Computed values

r2SCAN+rVV10 predicts that an inhibitor layer of butylphosphonic acid (bound by BuPO3H2 + OH* → PC4H10O3* + H2O) on a-SiO2 with an OH site density of 4.1 sites/nm² (grafting density 0.7 molecules/nm², 1.45 nm² simulation cell) (remark: one patch of a glass that a learned potential made; the reference surface relaxed to a lower form; the slab has a lower form) has a vacuum-aligned highest occupied level of the slab of -7.89 eV and a LUMO energy of the slab relative to the vacuum level of -1.56 eV.

r2SCAN+rVV10 gives the etch step (*Ge)(*Si)(*SiF)SiF + HF(g) → (*Si)(*SiF)SiF2 + *GeH (HF breaking the Si-Ge back bond; Ge in place of one of the site's Si neighbours) on (100) silicon with a 2×1 dimer reconstruction and every dimer atom singly F-terminated (1.18 nm² surface cell) (remark: its k-points omit Γ, so the gap may be too wide) a highest occupied orbital energy of the initial slab on the absolute vacuum scale of -6.74 eV and a pre-reaction lowest unoccupied energy level of the slab with respect to vacuum of -5.31 eV.